| Compound | Symmetry | Theory | Ordinary refractive index | Refractive index for polarisation parallel to the c-axis |
|---|---|---|---|---|
| MoTeSe | R3m | r2SCAN and r2SCAN+rVV10 | 4.226 | 2.812 |